| formula | case | theory | isotropic ¹⁷O hyperfine constant A_iso [MHz] | A_dip(¹⁷O) (A∥ = A_iso + 2A_dip) [MHz] | e²qQ/h for ¹⁷O [MHz] | Voronoi spin population of the atom [electrons] |
|---|---|---|---|---|---|---|
| monoclinic HfO2 | pair made of C on the O site and La on the Hf site, charge +2, spin 1/2, on the O site with 3 Hf at a mean 2.08 Å, about C1 symmetry, nucleus: O with 4 Hf at 2.10 to 2.23 Å, 2.65 Å from the atom with the most spin | DD-PBE0 on HSE06 geometries | -10.7 | -2.94 | -1.00 | 0.022 |